With RPBE//rev-vdW-DF2, we obtain for the reaction Ru(Me-amd)2* → Ru(Me-amd)* + Me-amd* on Ru(10-11) (Me-amd: N,N'-dimethylacetamidinate) (remark: a much lower path may exist; DFT didn't follow the whole path) an activation barrier from the adsorbed reactant of 1.40 eV. With optB88-vdW//rev-vdW-DF2, we obtain for BHF<sub>2</sub>(ads) → BHF(ads) + F(ads) on the Mo(321) surface (remark: the same calculation in rev-vdW-DF2 missed its lab check) an activation barrier from the adsorbed reactant of 0.14 eV and an energy of the transition state relative to the gas-phase reactant of -1.01 eV. With rev-vdW-DF2, we obtain for the reaction CH2CC* → CH2C* + C* on Al-terminated Al3Ti(110) (remark: this method missed its lab check; the saddle has no imaginary mode on a rigid slab) an activation barrier from the adsorbed reactant of 1.05 eV. With rev-vdW-DF2, we obtain for the reaction Al(CH3CH(CH2)CH3)2(CH2CHCH2)* → Al(CH3CH(CH2)CH3)2* + CH2CHCH2* on Al/Ni-terminated NiAl(110) (remark: this method missed its lab check) an activation barrier from the adsorbed reactant of 0.13 eV and an energy of the transition state relative to the gas-phase reactant of -1.47 eV. With rev-vdW-DF2, we obtain for CCH<sub>2</sub>CHCCCH<sub>2</sub>CHC(ads) → CCHCH<sub>2</sub>CCCHCHC(ads) + H(ads) on the Ir(111) surface (remark: this method missed its lab check) an activation barrier from the adsorbed reactant of 0.94 eV. Calculations on the cyclo[CH(SiCl)CHCHCHCH](a) → cyclo[CH(Si)CHCHCHCH](a) + Cl(a) step on a Mo<sub>3</sub>Si(110) slab with Si termination with optB88-vdW//rev-vdW-DF2 (remark: the same calculation in rev-vdW-DF2 missed its lab check) yield an activation barrier from the adsorbed reactant of 0.52 eV. Calculations on HN(CH<sub>3</sub>)<sub>2</sub>(ads) → N(CH<sub>3</sub>)<sub>2</sub>(ads) + H(ads) on Si-terminated C54-phase TiSi<sub>2</sub>(111) with rev-vdW-DF2 (remark: this method missed its lab check) yield an activation barrier from the adsorbed reactant of 0.91 eV and an energy of the transition state relative to the gas-phase reactant of -0.07 eV. Calculations on the reaction Ti(N(CH3)2)2N* → Ti(N(CH3)2)2* + N* on N/Ti-terminated TiN(100) with r²SCAN+rVV10//rev-vdW-DF2 (remark: the same calculation in rev-vdW-DF2 missed its lab check; the program warned about an electronic state) yield an activation barrier from the adsorbed reactant of 3.28 eV. With r²SCAN+rVV10//rev-vdW-DF2, we obtain for the CH<sub>3</sub>C(CH<sub>3</sub>)NC(CH<sub>3</sub>)N* fragmentation step giving CH<sub>3</sub>C(CH<sub>3</sub>)N* + CH<sub>3</sub>CN* on a CoSi(100) slab with an Co/Si mixed termination (remark: the same calculation in rev-vdW-DF2 missed its lab check; the energy of spin polarization is rev-vdW-DF2's; the slab's lower magnetic state isn't used) an activation barrier from the adsorbed reactant of 0.61 eV. Calculations on HCO(ads) → CO(ads) + H(ads) on Al<sub>3</sub>Sc(111) with mixed Al/Sc termination with rev-vdW-DF2 (remark: this method missed its lab check) yield an activation barrier from the adsorbed reactant of 0.90 eV. Calculations on SiBr<sub>3</sub>Cl_ads → SiBr<sub>2</sub>Cl_ads + Br_ads on silicon-terminated tetragonal WSi<sub>2</sub>(112) with RPBE//rev-vdW-DF2 (remark: the reactant is unbound in this method, so this means little) yield an activation barrier from the adsorbed reactant of 0.57 eV. Calculations on CH<sub>3</sub>CHCH(ads) → CH<sub>3</sub>CCH(ads) + H(ads) on the Rh(111) surface with RPBE//rev-vdW-DF2 yield an activation barrier from the adsorbed reactant of 0.31 eV.